Within HSE06 hybrid DFT, the (110) surface of Mg3ZnO4 (space group P4/mmm) (8.5 Å film) is found to have an ionisation energy of 6.00 eV.
A 2D sheet of HfSSe was studied in DFT (PBE), where its ionisation energy equals 5.81 eV.